Calculated properties

C, two-dimensional crystal, biaxial strain ε_∥ = +1.6%
functional: AM05
remark: without LO-TO splitting
highest phonon wavenumber at q = 0 (without LO–TO splitting): 1516 1/cm